hexagonal HgO, +1.5% biaxial strain in the (10-10) plane | DSH | calculated smallest direct gap 3.485 eV
tetragonal W8Pt (#139), at 16 GPa | GFN1-xTB (tight binding) | volume 16.3 Å³/atom
tetragonal Sr2MgAg4Ga3 (#115) | r²SCAN | lattice constant a 4.468 Å | lattice constant c 11.22 Å | density 6.229 g/cm³ | mean distance to the nearest neighbour 2.806 Å
monoclinic Y3ScAl4O12 (#6) | HSE | bulk modulus 215 GPa
Ag3Pd5 (C2/m), C2/m order with 54% unlike pairs | EAM (force field) | energy relative to the Imm2 order -1.646 meV/atom
L21 VFe2Al, -0.5% biaxial strain in the (001) plane | GGA-PBEsol | volume 11.1 Å³/atom
hexagonal YSi2, +2% uniaxial strain along [0001], other dimensions held | r²SCAN | density of states within about 0.2 eV of the Fermi level 0.553 states/eV per atom | mean Fermi velocity 7.373 10⁵ m/s | energy relative to the unstrained cell 3.241 meV/atom | uniaxial stress, positive in tension 2.728 GPa
orthorhombic NaHg (#51), at 4 GPa, started as Pmma | r²SCAN | density of states within about 0.4 eV of the Fermi level 0.343 states/eV per atom